Simulation summary

* Si6Ge5Sn (P-4m2), neutral Sn-on-Ge antisite (site 1 of 3), 24-atom cell, from the pure elements: HSE06 (remark: doubtful: it includes the strain energy of another functional's geometry) defect formation enthalpy ΔHf 0.47 eV
* tetragonal ScPd9Ag2 (#123), neutral Ag antisite on the Pd site (site 1 of 4), supercell size: 24 atoms, reference: pure elements: OFR2 (remark: doubtful: it includes the strain energy of another functional's geometry) defect formation enthalpy ΔHf 0.47 eV
* tetragonal LaRhGa5 (#123), neutral vacancy on the La sublattice, supercell size: 28 atoms, reference: pure elements: GGA-PBEsol defect formation enthalpy ΔHf 3.53 eV
* Cd5ZnS6 (R3), neutral Cd vacancy (site 3 of 3), 24-atom cell, from the pure elements: r²SCAN defect formation enthalpy ΔHf 4.55 eV
* monoclinic Mg2Sc3Ag3 (#12), neutral vacancy on the Ag sublattice (14-fold site), supercell size: 32 atoms, reference: pure elements: HSE06 (remark: doubtful: it includes the strain energy of another functional's geometry) defect formation enthalpy ΔHf 1.44 eV
* tetragonal ordered Mg0.2Zn0.8Se (#82), neutral vacancy on the Se sublattice (next to 4 Zn), supercell size: 30 atoms, reference: pure elements: HSE06 defect formation enthalpy ΔHf 3.92 eV
* tetragonal SrPdGe3 (#107), neutral vacancy on the Sr sublattice, supercell size: 25 atoms, reference: pure elements: GGA-PBEsol defect formation enthalpy ΔHf 3.50 eV
* rhombohedral La2PdZnO6 (#148), neutral vacancy on the La sublattice, supercell size: 30 atoms, reference: pure elements: SevenNet-l3i5 (machine-learned potential) defect formation enthalpy ΔHf 10.57 eV
* monoclinic ordered Hf0.75Ti0.25S1.75Se0.25 (#8), neutral vacancy on the S sublattice (site 3 of 7), supercell size: 36 atoms, reference: pure elements: LDA (remark: doubtful: it includes the strain energy of another functional's geometry) defect formation enthalpy ΔHf 3.34 eV
* tetragonal MgYPt6 (#123), neutral Y antisite on the Pt site (next to 4 Mg and 8 Pt), supercell size: 32 atoms, reference: pure elements: PET-OMat-S (machine-learned potential) defect formation enthalpy ΔHf -1.34 eV
* TlSe-type KInS2 (#140), neutral vacancy on the K sublattice, supercell size: 32 atoms, reference: pure elements: HSE06 (remark: doubtful: it includes the strain energy of another functional's geometry) defect formation enthalpy ΔHf 3.85 eV
* orthorhombic Rh2AgZn3 (#65), neutral vacancy on the Zn sublattice (14-fold site), supercell size: 24 atoms, reference: pure elements: WC (remark: doubtful: it includes the strain energy of another functional's geometry) defect formation enthalpy ΔHf 2.70 eV
* monoclinic ordered InP0.6Sb0.4 (#5), neutral P antisite on the Sb site, supercell size: 40 atoms, reference: pure elements: PET-OMat-S+D3(BJ) (machine-learned potential) defect formation enthalpy ΔHf -0.22 eV
* tetragonal IrAgCu6 (#123), neutral Cu antisite on the Ir site, supercell size: 32 atoms, reference: pure elements: HSE06 (remark: doubtful: it includes the strain energy of another functional's geometry) defect formation enthalpy ΔHf -0.82 eV
* Ga8P5Sb3 (R3), neutral P vacancy (site 2 of 3), 32-atom cell, from the pure elements: LDA (remark: doubtful: it includes the strain energy of another functional's geometry) defect formation enthalpy ΔHf 1.43 eV
* GaAl2P2Sb (Cm), neutral Ga interstitial, 54-atom cell, from the pure elements: GGA-PBEsol (remark: doubtful) defect formation enthalpy ΔHf 2.27 eV